DFT results

compound, space group, theory, minimum vertical band gap from one-shot GW with spin-orbit coupling [eV], calculated difference between the direct and fundamental band gaps (G0W0+SOC) [eV]
chalcopyrite BeSiN2, -, G0W0 from r²SCAN, 5.72, 0.00
Be2Sr4GeSi3O14, "Cm, No. 8", G0W0 from r²SCAN (with r²SCAN's spin-orbit coupling added), 7.90, 0.20